Computed values

HSE06+D3(BJ) run on H_i near the a-Al2O3/1L-MoS2 interface, 0.4 Å into the monolayer MoS2 from interface 2, bonded to 1 S at charge +1, bonded to 1 S at charge -1 (remark: one site in one model; shallow levels aren't counted) finished: stable charge with the Fermi level at the VBM of monolayer MoS2 = 1 e, stable charge with the Fermi level at the CBM of monolayer MoS2 = -1 e